| Crystal | System | Method | Remark | Result |
|---|---|---|---|---|
| a-Al$_2$O$_3$ | reaction Al-O + NH3 → Al-NH2 + H-O of one molecule with one Al-O bond, lowest found in a search over such bonds | PBE0-D3(BJ) on r2SCAN+rVV10 geometries | barely checked against measurements; a learned potential made the glass; probably about 0.2 eV too low, to judge by coupled cluster on molecules; the search is unsure in glasses with a metal; the molecule may have easier ways to react; includes a lasting rearrangement of the glass | transition-state energy (relative to the free gas and the empty glass) 0.27 eV |
| clean Cu(111) | reaction [C3H6Cl2Si]H* + RuO4 → [C3H6Cl2Si]ORuO2(OH)* at a full inhibitor layer of trichloro(propyl)silane (bound by Si(nPr)Cl3 → SiC3H7Cl2* + Cl*; 2.0 per nm²), 1.48 nm² cell | optB88-vdW//r2SCAN+rVV10 | not checked against measurements; an unconfirmed saddle | transition-state energy (relative to the separated reactants) 0.49 eV; activation barrier (from the adsorbed state) 1.18 eV |
| SiBCN (amorphous, 8 at% H, model formula Si$_{28}$B$_{24}$N$_{54}$C$_8$H$_{10}$) | reaction B-C + H2O → B-OH + H-C of one molecule with one B-C bond, at one 1.59 Å bond picked for a low transition state, with the attacked B bonded to 2 N and 1 C, and the leaving C to 3 B and 1 Si at angles of 99°, 116° and 126° to the bond | r2SCAN on r2SCAN+rVV10 geometries | barely checked against measurements; the glass is a bond-switching model; this glass's gap and easiest reactions may be those of defects; probably about 0.2 eV too low, to judge by coupled cluster on molecules | transition-state energy (relative to the free gas and the empty glass) 0.13 eV; activation barrier (from the molecule's lowest state beside the bond) 0.98 eV |
| clean W(110) | reaction MoCl5 → MoCl5* (between the inhibitors) at a full inhibitor layer of 1-hexene (bound by BuCHCH2 → C6H11* + ½ H2; 3.4 per nm²), 1.48 nm² cell | rev-vdW-DF2//r2SCAN+rVV10 | not checked against measurements; the inhibitors move aside, over an unknown barrier; the top may be a constrained point on the way into the layer | transition-state energy (relative to the separated reactants) -1.03 eV |